| formula | symmetry | case | measured | functional | remark | result |
|---|---|---|---|---|---|---|
| Ag6Cu3Al5Sn | Fmm2 | - | - | rVV10 | - | density 7.090 g/cm³; mean distance to the nearest neighbour 2.774 Å; lattice constant a 4.152 Å; lattice constant b 12.47 Å; lattice constant c 19.75 Å; mean distance from Sn to its 8 nearest neighbours 3.011 Å |
| LaAu2ZnGa2 | P-3m1, trigonal | (11-20) slab, 6.6 Å thick film | - | HSE06 | - | computed band gap 0.00 eV |
| rock-salt GaN | Fm-3m | Li substituting for Ga, 1 in 27 | undoped GaN (wurtzite, P63mc): band gap = 3.42 eV (300 K) | MS0 | - | computed widest gap near the Fermi level 1.268 eV; computed gap between filled and empty levels 0.000 eV |
| HfTi2C2N | I4mm, tetragonal | (110) slab, 6.6 Å thick film | - | r²SCAN | - | density of states within about 0.2 eV of the Fermi level 0.264 states/eV per atom |
| RuNiCu | Imm2, orthorhombic | - | - | GGA-PBEsol | - | density of states within about 0.2 eV of the Fermi level 1.497 states/eV per atom; mean Fermi velocity 2.077 10⁵ m/s |
| Ti2Nb2CN3 | P4mm, tetragonal | (110) slab, 10.8 Å thick film | - | PET-OMat-S (machine-learned potential) | - | surface energy 0.95 J/m² |
| FeNi2 | P-62m, hexagonal | - | - | GGA-PBEsol | without LO-TO splitting | highest zone-center phonon frequency 308 cm⁻¹ |
| CaSn2Br6 | C2/m | sheet, 2 layers | - | r2SCAN-L | - | ionization potential 6.58 eV |
| ordered AlP0.75As0.25 | Pmm2, orthorhombic | Ga dopant on an Al site (next to 4 P), 1 out of 16 | - | HSE06 | - | computed widest gap near the Fermi level 2.056 eV; computed gap between filled and empty levels 2.056 eV |
| 2H-NbSe2 | - | Cr dopant on a Nb site, 1 out of 8 | - | HSE06 | - | largest spin moment on one atom 3.047 μB |
| AlB2-type MgB2 | P6/mmm, hexagonal | Ag dopant on a Mg site, 1 out of 24 | - | LDA | doubtful: it includes the strain energy of another functional's geometry | substitution energy 1.74 eV |
| Y3AsS2 | Immm, orthorhombic | - | - | r2SCAN+rVV10 | - | volume 22.1 Å³ per atom |
| CaAuAs | P63mc | (11-20) surface, 11.0 Å film | - | r²SCAN | - | ionization potential 4.03 eV |
| CdI2 | P-3m1, trigonal | Te dopant on an I site (site 2 of 5), 1 out of 30 | - | HSE06+D3(BJ) | doubtful: it includes the strain energy of another functional's geometry | substitution energy 2.31 eV |
| Ir2In3 | - | (0001) film, about 11 Å thick, with Cd for the outermost In | - | rev-vdW-DF2 | - | work function 4.18 eV |
| PtTeSe4 | P-1, triclinic | free-standing 2D crystal, 2-layer | - | optB88-vdW | doubtful | hole mass (harmonic mean over directions) 0.621 m_e |
| Ti3AuC | Cmcm, orthorhombic | Si dopant on a C site, 1 out of 6 | - | MACE-MPA-0 (machine-learned potential) | - | substitution energy 2.29 eV |
| Ag2Cu | P-3m1 | - | - | r²SCAN | - | density of states within about 0.4 eV of the Fermi level 0.271 states/eV per atom |
| ordered Si2.5Ge1.5C | Cm, monoclinic | - | - | PET-OMAD-S (machine-learned potential) | - | formation energy 0.21 eV per atom |
| Ba2In | Pnma, orthorhombic | - | - | r²SCAN | - | volume 44.2 Å³ per atom |
| La2Y4Li5Ag | I4/mmm, tetragonal | - | - | r²SCAN | - | volume 26.6 Å³ per atom |
| bulk Janus 2H-MoSSe | - | free-standing 2D crystal, 4-layer | - | LDA | doubtful | work function 6.06 eV |
| HfO2 | P4/nbm | - | HfO2 (monoclinic, P21/c): formation enthalpy = -1144 kJ/mol | r²SCAN | - | formation energy -3.74 eV per atom |
| L12-ordered CoPt3 | - | Ge dopant on a Pt site, 1 out of 24 | - | HSE06 | - | density of states within about 0.4 eV of the Fermi level 0.491 states/eV per atom; spin polarisation near the Fermi level -1.48 %; net spin moment of the cell 24.25 μB; largest spin moment on one atom 2.531 μB |